[HSE06 on r2SCAN+rVV10 geometries] wurtzite AlN with Y on 33.3% of the cation sites, stress-free, one quasi-random Al32Y16N48 cell, lowest unconstrained path found for polarization reversal in 48 formula units (remark: not checked against measurements): switching barrier = 22.8 meV per formula unit
[rev-vdW-DF2//r2SCAN+rVV10] AlMe2Cl adsorbed on fluorinated α-Al2O3(0001), with 5.1 terminal F and 5.1 bridging F per nm², undissociated, 0.73 molecules/nm² (remark: not checked against measurements; counts from the monomer, though the vapour can be largely dimers): adsorption energy (negative if bound) = -1.55 eV
[HSE06 on r2SCAN geometries] amorphous InGaZnO4 of low density (4.75 g/cm³), O atom (bonded to 2 In and 1 Ga; 2.83 Å from the defect) at an O vacancy holding one H (charge +1; as H on metal; the missing O was bonded to 2 Ga and 1 Zn; nearest metals Ga at 1.7 Å, Ga at 1.9 Å, Zn at 2.3 Å, Ga at 3.6 Å and In at 3.8 Å) (remark: such values missed their lab check; a learned potential made the glass): quadrupole coupling C_Q of ¹⁷O = 5.41 MHz
[RPBE//rev-vdW-DF2] the reaction Ru(Me-amd)2(CO)2* + H* → Ru(Me-amd)(CO)2* + HMe-amd* on Ru/Si-terminated CsCl-type RuSi(110), HMe-amd: N,N'-dimethylacetamidine, Me-amd: N,N'-dimethylacetamidinate (remark: the saddle is only one stage's, and another may be higher; DFT didn't follow the whole path): activation barrier from the separately adsorbed reactants = 0.78 eV
[LC-ωPBE-D3(BJ)/SMD//B3LYP-D4] the aqueous cleavage of the B-F bond of [B(OH)F2-F]⁻ by acid hydrolysis with H3O⁺, 3 further explicit waters, etchant at 1 mol/L, dissociative path (remark: this method missed its lab check; the change with temperature is unreliable; rough, as its top isn't a saddle): log10 of the Eyring rate per bond in s⁻¹ (80 °C, 1 mol/L of etchant) = -0.8, log10 of the Eyring rate per bond in s⁻¹ (160 °C, 1 mol/L of etchant) = 0.1
[r2SCAN on r2SCAN+rVV10 geometries] hydroxylated monoclinic HfO₂(1̄11) surface (2.3 terminal OH/nm², 2.3 bridging OH/nm²), C atom (bonded to 3 H and Si; one of 2 alike) of intact adsorbed SiMe2(NMe2)2, adsorbate coverage of 0.76 per nm²: Bader charge of C (ground state) = -0.77 e, Bader charge of C (with the core hole, counting its charge) = -1.41 e, adsorbate's gain of Bader electrons with the core hole (which overstates the charge transfer) = 0.09, range of the initial-state C 1s shifts over the like atoms (highest less lowest) = 0.21 eV
[r2SCAN on HSE06 geometries] beta-gallium oxide, carbon atom occupying an oxygen lattice site (C_O), charge +3, spin 1/2, on the O site with 3 Ga at a mean 1.91 Å, about C1 symmetry, nucleus: Ga with 5 O at 1.90 to 2.01 Å, 3.41 Å from the atom with the most spin (remark: this charge is never the stable one; the isotropic part lacks core polarization; in a test radical the isotropic part was over 25% off the all-electron value): isotropic ⁶⁹Ga hyperfine coupling a = 26.1 MHz, axial ⁶⁹Ga hyperfine coupling b (A∥ = a + 2b) = 1.83 MHz
[harmonic transition-state theory on RPBE//rev-vdW-DF2] decomposition SiH₂I₂* → SiH₂I* + I* over MnP-structured RhSi (011), Si termination, axes b < a < c (remark: it probably has a faster way to split; the reactant is unbound in this method, so this means little): log10 of the forward rate constant in s⁻¹ (200 °C) = 6.1, log10 of the forward rate constant in s⁻¹ (300 °C) = 7.3, log10 of the forward rate constant in s⁻¹ (400 °C) = 8.1
[PBE0-D3(BJ)//ωB97X-D3(BJ)] the product complex of the gas-phase reaction Si(OCH3)3(CH2CH2CH3) + Si(NH2)4 → Si(NH2)(OCH3)2(CH2CH2CH3) + Si(NH2)3(OCH3), singlet; second reactant: a molecular model of an amino group; surface modeled: silicon nitride (remark: not checked against measurements): enthalpy at 298 K relative to the separated reactants = -35.9 kJ/mol
[rev-vdW-DF2] adsorbed CH₃O on the (110) surface of molybdenum, surface cell area 1.12 nm²: work function (0.9 per nm²) = 4.36 eV, mean Bader charge per adsorbate (0.9 per nm²) = -0.62 e, work function (3.6 per nm²) = 3.28 eV, mean Bader charge per adsorbate (3.6 per nm²) = -0.66 e, work function (5.3 per nm²) = 2.76 eV, mean Bader charge per adsorbate (5.3 per nm²) = -0.67 e
[RPBE ΔSCF on r2SCAN+rVV10 geometries] bare NiAl(110) surface, O atom (bonded to O, and to Al and Ni of the surface; one of 2 alike) of intact adsorbed O3, adsorbate coverage of 1.08 per nm² (remark: its lab check passed, but had no case like this; at best metastable, as a reacted form is lower): core-level O 1s binding energy (from the Fermi level, calibrated to one measured line) = 531.41 eV
[DLPNO-CCSD(T)/CBS//B3LYP-D4 plus ωB97M-V/SMD solvation] process H₂O₂ + GeF₃(SnH₃) → H₂O + GeF₃(OSnH₃) in the aqueous phase, 1 mol dm⁻³ in pure water, undissociated forms, no explicit solvent (remark: checked against only a few measurements): Gibbs energy of reaction at 25 °C = -337.5 kJ/mol